DFT results

1. Sr4IBr7 (Cm): r²SCAN mean bond length between the Sr site and its 6 nearest neighbours 3.091 Å
2. SrCuF3 (P2/m): GGA-PBE mean bond length between the Sr site and its 6 nearest neighbours 2.454 Å